## Sc4ZnIn3 in Im-3m
r2SCAN meta-GGA results
r2SCAN square-wire resistivity ρ (w = 8 nm, T = 300 K): 49.2 uOhm cm